CrFeAl (P3m1) by r2SCAN meta-GGA => magnetic moment 0.19 μB/atom
inverse spinel ferrosoferric oxide by HSE06 hybrid DFT => magnetic moment 0.57 μB/atom [measured: saturation moment per atom 0.586 μB (approximate)]